Computed values

## tetragonal MgLaAgSi2 (I-4m2), neutral Si on the Mg site (Si_Mg), 25 atoms per supercell
DFT (PBEsol) results
density of states within about 0.4 eV of the Fermi level: 0.425 states/eV per atom

## tetragonal SrCuSeF (P4/nmm), (100) face, slab thickness = 4.0 Å
SOGGA results
ionization potential: 3.8 eV

## hexagonal ScPtNiGa (P-6m2), (11-20) face, slab thickness = 8.3 Å
HSE06 hybrid DFT results
remark: doubtful: it includes the strain energy of another functional's geometry
surface energy: 1.6 J/m²

## trigonal RbCrSe2 (P-3m1), (11-20) face, slab thickness = 7.6 Å
DFT (PBEsol) results
ionization potential: 3.1 eV

## cubic HfVMn4 (F-43m), Y substitutional on Hf (Y_Hf), 1 in every 4 substituted
r2SCAN meta-GGA results
remark: doubtful
density of states within about 0.4 eV of the Fermi level: 0.868 states/eV per atom
spin polarisation near the Fermi level: -1.42 %
net spin moment of the cell: 25.05 μB
largest spin moment on one atom: 2.870 μB

## monoclinic CaPb2SnTe4 (P2/m), Ga substitutional on Sn (Ga_Sn), 1 in every 4 substituted
r2SCAN meta-GGA results
lattice constant a: 7.906 Å
lattice constant b: 4.537 Å
lattice constant c: 7.903 Å
mean distance from the doped site to its 6 nearest neighbours: 3.136 Å
change in volume per atom: -1.207 %

## half-Heusler ZrIrAs
mTASK results
theoretical smallest direct gap: 0.898 eV

## orthorhombic Zr4RuN2 (Cmcm), Hf substitutional on Zr (Hf_Zr) (next to 2 N and 2 Ru), 1 in every 16 substituted
PET-MAD-S 1.6 (machine-learned potential) results
substitution energy: 0.0 eV